DFT results

otherwise uncovered (10-10) surface of GaN, reaction H* + H* → H2(g) (recombinative desorption) at two bonded surface atoms (Sc-H and N-H), 1.32 nm² cell | ωB97M-V//r2SCAN+rVV10 (remark: not checked against measurements) | reaction energy (to the separated products) 1.09 eV | reaction energy (to the adsorbed products, before desorption) 0.83 eV | desorption energy of the gaseous product 0.26 eV
CH3(ad) → CH2(ad) + H(ad) on Al3Sc(111) (Al/Sc-terminated) with CH3 precoverage 8.6 nm⁻², 1.16 nm² cell | optB88-vdW//rev-vdW-DF2 (remark: not checked against measurements) | reaction energy (each species adsorbed separately) -0.21 eV
hydroxyl-covered α-phase Al2O3(0001), terminal OH 5.1 nm⁻², bridging OH 5.1 nm⁻², etch step *Al + *OH + HBr(g) → *Al-Br + H2O(g) (HBr turning OH into H2O), 1.37 nm² cell | HSE06-D3(BJ)//r2SCAN+rVV10 (remark: not checked against measurements) | reaction energy (from the separated reactants to the separated products, at the best site found) -0.50 eV
reaction Cu(cyclo[CH2CH2CHCHCH2CHCHCH])* → Cu* + cyclo[CH2CH2CHCHCH2CHCHCH]* on Al/Cu-terminated θ-CuAl2(101) | RPBE//rev-vdW-DF2 (remark: this method puts whole depositions too far uphill) | reaction energy (each species adsorbed separately) -0.10 eV
reaction Zr(CH3O)* + H* → Zr* + CH3OH* on Al-terminated D023-ZrAl3(110) | r2SCAN+rVV10//rev-vdW-DF2 (remark: this method puts whole depositions too far uphill) | reaction energy (each species adsorbed separately) 1.78 eV
cyclo[CH2CH2CH2CHCH]* -> cyclo[CH2CH2CHCHCH]* + H* on Al-terminated NiAl(100) | RPBE//rev-vdW-DF2 (remark: not checked against measurements) | reaction energy (each species adsorbed separately) -0.14 eV
bond-breaking step CH3CH2OH* → CH2CH2OH* + hydrogen adatom on ruthenium (0001) with a preadsorbed C2H5 density of 4.9 nm⁻², 1.02 nm² cell | rev-vdW-DF2 (remark: not checked against measurements; the layer has a lower arrangement that the search missed; the search may have missed a lower arrangement of the layer) | reaction energy (each species adsorbed separately) 0.17 eV
the reaction Ir(chd)* → Ir(cyclo[CH2CHCHCHCHCH])* + H* on Ir(100), chd: 1,3-cyclohexadiene | rev-vdW-DF2 (remark: this method puts whole depositions too far uphill) | reaction energy (each species adsorbed separately) -0.42 eV
reaction Co(tmeda)* → Co(CH3N(CH2)CH2CH2N(CH3)CH3)* + H* on Co/Si-terminated CoSi2(110), tmeda: tetramethylethylenediamine | rev-vdW-DF2 (remark: this method puts whole depositions too far uphill) | reaction energy (each species adsorbed separately) -0.03 eV
decomposition of adsorbed CH3CH(C)NCHCNC(CH)CH2 to adsorbed CH3CH(C)NCHCNCCH2 and adsorbed CH on the Ni(111) surface | optB88-vdW//rev-vdW-DF2 (remark: not checked against measurements) | reaction energy (each species adsorbed separately) 0.14 eV
otherwise unpassivated Ge(001)-(2×1), reaction SbH2* → SbH* + H* (decomposition of an adsorbed fragment; the group's H moves to a surface Ge atom that is two bonds from its site, and its Sb atom bonds to a surface Ge atom that is two bonds from its site) at the two atoms of one dimer (Ge-SbH2 and Ge-H), 2.56 nm² cell | rev-vdW-DF2//r2SCAN+rVV10 (remark: not checked against measurements) | reaction energy -0.29 eV | reaction energy (to the product, at the best site found) -0.55 eV
amorphous SiCN:H dielectric whose H atomic fraction is 21% (represented by Si46N32C26H28), reaction Si-N + HCl → Si-Cl + H-N of one molecule with one Si-N bond, at one 1.73 Å bond picked as typical, with the attacked Si bonded to 1 H, 2 N and 1 C, and the leaving N to 3 Si at angles of 123° and 126° to the bond | PBE0-D3(BJ) on r2SCAN+rVV10 geometries (remark: the same calculation in r2SCAN+rVV10 missed its lab check on reaction energies; the glass is a bond-switching model; other bonds change too; this glass's gap and easiest reactions may be those of defects; the molecule splits at another bond first; the attacked bond doesn't fully break) | reaction energy (from the free gas and the empty glass, negative if favourable) 1.97 eV
amorphous phase of La2Si2O7, reaction Si-O + HF → Si-F + H-O of one molecule with one Si-O bond, at one 1.6 Å bond picked as typical, with the attacked Si bonded to 4 O, and the leaving O to 1 Si and 2 La at angles of 124° and 134° to the bond | PBE0-D3(BJ) on r2SCAN+rVV10 geometries (remark: the same calculation in r2SCAN+rVV10 missed its lab check on reaction energies; a learned potential made the glass; other bonds change too; the search is unsure in glasses with a metal; the molecule splits at another bond first) | reaction energy (from the free gas and the empty glass, negative if favourable) -0.23 eV
CCHCHCC* → CHCHCC* + C* on Al/Co-terminated CoAl(110) | optB88-vdW//rev-vdW-DF2 (remark: not checked against measurements) | reaction energy (each species adsorbed separately) 0.54 eV
reaction Ni(CH3CH(CH2)CH3)Cl* → Ni(CH3C(CH2)CH3)Cl* + H* on Al-terminated Ni2Al3(10-11) | optB88-vdW//rev-vdW-DF2 (remark: this method puts whole depositions too far uphill) | reaction energy (each species adsorbed separately) -0.11 eV
SiF3I* → SiF3* + I* step on ZrSi2(021) with Si termination and axes c < a < b | r2SCAN+rVV10//rev-vdW-DF2 (remark: not checked against measurements) | reaction energy (each species adsorbed separately) -1.99 eV
splitting of chemisorbed CH3C(CH2)CH3 into adsorbed CH3C(CH)CH3 and a hydrogen adatom on Si-terminated Mo5Si3(110) | rev-vdW-DF2 (remark: not checked against measurements) | reaction energy (each species adsorbed separately) 0.17 eV
MgCl2(10-14), ligand transfer Cl* + Hdmae → dmae* + HCl (dmae = 2-dimethylaminoethoxide), which hands dmae to a top Mg atom (originally bonded to 5 Cl), 1.56 nm² cell | r2SCAN+rVV10 (remark: not checked against measurements; the product has a lower form) | reaction energy (from the separated reactants to the separated products) -0.36 eV | desorption energy of the gaseous product 0.35 eV
the reaction Ru(Cp)* + H* → Ru* + CpH* on Al/Ru-terminated RuAl(110) | RPBE//rev-vdW-DF2 (remark: this method puts whole depositions too far uphill) | reaction energy (each species adsorbed separately) 1.56 eV
diamond(111), with one F on each top C atom, etch step (*C)3CF + F(g) → (*C)2CF2 + *C• (F• breaking the C-C back bond), 0.88 nm² cell | r2SCAN+rVV10 (remark: not checked against measurements; its electronic state is in doubt) | reaction energy (from the separated reactants to the product) 4.40 eV
surface reaction Mo(NH3)Cl5(ads) → Mo(NH2)Cl5(ads) + H(ads) on the Mo/N-terminated (001) plane of β-Mo2N | RPBE//rev-vdW-DF2 (remark: this method puts whole depositions too far uphill) | reaction energy (each species adsorbed separately) 0.17 eV
reaction of adsorbed Al(CH3)3 with adsorbed WOF4 to form adsorbed Al(CH3)3F and WOF3 on W(110) | r2SCAN+rVV10//rev-vdW-DF2 (remark: this method puts whole depositions too far uphill; a pose with a barely broken bond is lower) | reaction energy (each species adsorbed separately) -0.54 eV
LaF3(0001), ligand transfer F* + SiFCl3 → Cl* + SiF2Cl2, which hands Cl to a top La atom (originally bonded to 9 F), 1.33 nm² cell | HSE06-D3(BJ)//r2SCAN+rVV10 (remark: not checked against measurements; other bonds change too) | reaction energy (from the most strongly bound state found to the separated products) 0.74 eV
reaction H2* → 2 H* on Al-terminated γ-TiAl(110) precovered with 10.2 CH3 per nm², 1.37 nm² cell | rev-vdW-DF2 (remark: not checked against measurements; the surface itself rearranges; the layer rearranges into a lower form than its reference; the layer has a lower arrangement that the search missed; may include a further rebuilding of the surface) | reaction energy (each species adsorbed separately) -1.46 eV